Calculated properties

Task: estimate the HSE06 on r2SCAN geometries result for an In atom (neighbours O at 2.08, 2.12, 2.15, 2.17, 2.33 and 2.46 Å; nearest metal Zn at 2.97 Å; 5.21 Å from the defect) at an O vacancy (charge +1; the missing O was bonded to 4 Zn; nearest metals Zn at 1.8 Å, Zn at 1.9 Å, Zn at 2.0 Å, Zn at 2.5 Å and Zn at 3.2 Å) in amorphous In-Zn-O with In:Zn = 1:5 (remark: a learned potential made the glass; this form is never the stable one in HSE06).
Answer: local s spin magnetization inside the PAW sphere 0.001 electrons, p spin population ρ_p inside the atom's PAW sphere 0.001 electrons and net spin of d character in the atom's projector augmented-wave sphere 0.001 electrons

Q: What does harmonic transition-state theory on rev-vdW-DF2 give for Al(CH2CHCH2)(C2H5)(ads) → Al(CH2CHCH2)(ads) + C2H5(ads) on mixed-terminated (Al/Rh) RhAl(110) (remark: this method missed its lab check on barriers; the path may not begin at the reactant's pose)?
A: The log10 of the reverse reaction rate per site in s⁻¹ at unit coverages and 300 °C is 8.9.

Q: What does DFT (r2SCAN) give for the C–H complex (C_O–H_i) in alpha-Al2O3 (charge 0, C1 symmetry, atom: the defect's C, with 1 H and 4 Al as neighbours)?
A: The largest principal self-force constant with all other atoms frozen is 45.0 eV/Å², the second-largest eigenvalue of the single-atom Hessian (all other atoms frozen) is 27.6 eV/Å² and the lowest eigenvalue of the single-atom Hessian (all other atoms frozen) is 13.8 eV/Å².

Task: estimate the PBE0-D3(BJ) result for the gas-phase reaction SbH2(vinyl) → SbH + C2H4 (remark: not checked against measurements).
Answer: molar enthalpy of reaction, Δ_rH_m, at 298 K 71.3 kJ mol⁻¹ and reaction entropy at a temperature of 298 K and a pressure of 1 bar 125 J/(mol K)